compound & case & functional & remark & W 4f7/2 binding energy (referenced to the Fermi level, calibrated to one measured line) [eV] & W 4f7/2 chemical shift referenced to the substrate's own W 4f7/2 line [eV] \\
\hline
pristine tungsten (110) substrate & surface W atom (bonded to H and 10 W, and to C of the adsorbate; level with the adsorbate-free surface's top heavy atom; one of 3 alike) beside reacted AlMe3 (split into CH3Al (on W) and 2 × CH3 (on W)), surface coverage 0.88 nm⁻² & PBEsol ΔSCF on r2SCAN+rVV10 geometries & its lab check passed, but had no case like this; other products may be lower & 31.24 & -0.15 \\